Li3Ga2N3 [P3m1, #156] by r²SCAN => bulk modulus 129 GPa
Os3Ga2Sb5 [I-43m, #217] by r²SCAN+rVV10 => bulk modulus 152 GPa
Ti2TaC3 [P4/nmm, #129] by r²SCAN => bulk modulus 286 GPa
Pr2PdO4 [I4/mmm, #139] by r²SCAN => bulk modulus 145 GPa
orthorhombic BaCl2 [Pnma] by r²SCAN+rVV10 => bulk modulus 36 GPa; vs expt.: bulk modulus 47.2 GPa
Ti2SiTe6 [P-31m, #162] by r²SCAN+rVV10 => bulk modulus 33 GPa
Sc4Hf3S12 [C2/m] by r²SCAN+D4 => bulk modulus 39 GPa
Pr2IrAg [P4/mmm, #123] by r²SCAN => bulk modulus 78 GPa
SrRu2P2 [I4/mmm, #139] by r²SCAN => bulk modulus 97 GPa
Fe7Co11 [Cmmm, #65] by r²SCAN => bulk modulus 201 GPa
Ta2Au2Al2C [P-3m1, #164] by r²SCAN => bulk modulus 170 GPa
Ni5Pt3O12 [P1, #1] by r²SCAN => bulk modulus 219 GPa